LAK run on TbO2 in Fm-3m, on the lattice of PrO2 finished: maximum spin magnetic moment on a single atom = 6.083 μ_B
PW91 run on trigonal ordered W0.5Mo0.5N in P-3m1, uniaxial strain ∥ [0001]: -1.5% finished: electronic DOS in a window of about ±0.2 eV centered on the Fermi energy = 0.438 states/eV per atom, mean Fermi velocity ⟨vF⟩ = 7.310 10⁵ m/s
PET-MAD-S 1.6 (machine-learned potential) run on Cd6S3SeTe2 in P3m1, +4.5% biaxial strain in the (0001) plane finished: atomic volume = 30.3 A^3/atom
PET-MAD-S 1.6 (machine-learned potential) run on hexagonal Sr2KAsCl2 in P-6m2 finished: second-order elastic constant C44 = 11.47 GPa, Poisson's ratio from the Hill-averaged bulk and shear moduli = 0.302, speed of sound (longitudinal, polycrystalline) = 3.682 km/s, transverse elastic wave velocity in the polycrystal = 1.961 km/s, Debye characteristic temperature from elastic data = 206.1 K